DFT results

[r2SCAN shifted to the HSE06 gap] CuGa2O(SeO3)3 (Pmna): na(589 nm) = 1.93, n (E ∥ b, λ = 589 nm) = 1.82, c-axis refractive index at 589 nm = 1.81
[r²SCAN] triclinic C₂₄H₂₆N₄O₁₄ (No. 2): r2SCAN-calculated gap in the absence of spin-orbit effects = 2.80 eV